Calculated properties

Compound	Space group	System	Method	Remark	Result
SnTe	Pnma	I_Te, under the most favorable growth conditions for the defect	r2SCAN+rVV10 with HSE06 band edges	-	defect formation energy E^f for a mid-gap Fermi level 0.57 eV
Rb₂AgNbS₄	Fddd	N_S	r2SCAN+rVV10 with HSE06 band edges	further charges may be stable	emission linewidth at 300 K for electron capture by the 0 charge state 0.37 eV